Crystal	Space group	System	Theory	Remark	E_rel (reference: P3m1 ordering, 20% unlike pairs) [meV/atom]
HfWSi₂C₄	P3m1	P3m1 ordering, 40% unlike pairs	HSE06 hybrid DFT	doubtful: it includes the strain energy of another functional's geometry	86.09
Mg2CdZnS4	P3m1	P3m1 order with 30% unlike pairs	r2SCANh	doubtful: it includes the strain energy of another functional's geometry	1.052
MgCd₂HgTe₄	P3m1	P3m1 ordering, 40% unlike pairs	DFT-LDA	-	-0.798